Q: What does PBEsol ΔSCF on r2SCAN+rVV10 geometries give for a surface Zn atom (bonded to 3 O, and to N of the adsorbate; 1.0 Å below the adsorbate-free surface's top heavy atom) beside the adsorbed product of the step O-H* + Ta(NMe2)5 → O-Ta(NMe2)4* + HNMe2 on hydroxylated wurtzite ZnO(0001), with 5.6 bridging OH per nm² (coverage 0.92 per nm²) (remark: its lab check passed, but had no case like this; the slab has an unscreened polarization field; the slab's own field lowers the top's lines by roughly 0.2 eV against the substrate's; the product may have lower forms)?
A: The ΔEB(Zn 2p3/2) relative to the substrate line is -0.03 eV.